crystal  space group  system  method  remark  result  experimental value
LiSbF6  R-3  Zn substituting for Li, 1 in 4  WC  doubtful  total spin magnetic moment of the cell 0.002 Bohr magnetons; highest spin moment of any atom 0.000 Bohr magnetons  -
LaAuAs  P3m1  (11-20) face, 8.8-Å-thick slab  MS-PBEl  doubtful: it includes the strain energy of another functional's geometry  surface energy γ 0.82 J/m^2  -
pyrochlore calcium pyroniobate  -  substitutional Sr impurity at the Ca site, site fraction 1/8  DD-RSH-CAM  -  calculated largest energy gap near the Fermi level 3.584 eV; calculated ε(lowest unoccupied) − ε(highest occupied) 3.584 eV  undoped Ca2Nb2O7 (phase not stated): band gap 4.3 eV (powder)
MgAu14Cu  P4/mmm  substitutional Ag impurity at the Au site (site 4 of 5), site fraction 1/28  SevenNet-l3i5 (machine-learned potential)  -  substitution energy E_sub 0.16 eV  -
CrCo2Ni9  P4/mmm  -  vdW-DF2  -  DOS near E_F (about ±0.4 eV) 1.453 states/eV per atom; spin polarisation of the electronic states near the Fermi level -32.54 %; highest spin moment of any atom 1.633 Bohr magnetons  -
La6Ag2Zn  P-3m1  -  HSE06 hybrid DFT  -  calculated E_gap 0.00 eV  -
TaCu  P4/nmm  (101) face, 10.4-Å-thick slab  HSE06 hybrid DFT  doubtful: it includes the strain energy of another functional's geometry  surface energy γ 2.39 J/m^2  -
CuPdCo8Ni  Cm  -  EAM (force field)  -  isotropic shear modulus μ (Hill approximation) 58.09 GPa; E_VRH 156.2 GPa; maximum phonon frequency at Γ (simulation cell) 288.4 cm-1; ΔH_mix relative to Pd2Co8Ni (C2/m) and Cu2Co8Ni (C2/m) 0.054 meV atom⁻¹; ν_H 0.345; isotropic aggregate V_P 5.185 km s⁻¹  -
AgHg3SbO6  R-3c  -  GW (G₀W₀@r²SCAN)  -  calculated E_gap 2.15 eV  -
Ca2Cu2Ga  Immm  (100) surface, 8.5 Å film  r²SCAN+D3(BJ)-ATM  doubtful  DOS near E_F (about ±0.2 eV) 0.439 states/eV per atom  -
Ag2BiSbSe4  Imma  -  HSE06 hybrid DFT  -  calculated direct band gap 1.455 eV  -
YbGa2Al2  I4/mmm  -  DFT (PBEsol)  -  volume 18.7 A^3/atom  -
PdAu4Ag4  I4/mmm  substitutional Li impurity at the Ag site, site fraction 1/12  DFT (PBEsol)  -  DOS near E_F (about ±0.4 eV) 0.252 states/eV per atom  -
Hg2Zn3Se4Te  Imm2  (010) surface, 4.2 Å film  GAM  -  ionization potential 4.73 eV  -
famatinite (Cu3SbS4)  -  substitutional Ti impurity at the Sb site, site fraction 1/4  DFT-LDA  doubtful: it includes the strain energy of another functional's geometry  substitution energy E_sub -3.04 eV  -
CdHgZn6Se8  P-42m  neutral Se vacancy (next to 1 Cd and 3 Zn), 32-atom cell  PBEsol0  -  calculated largest energy gap near the Fermi level 2.381 eV; calculated ε(lowest unoccupied) − ε(highest occupied) 2.381 eV  -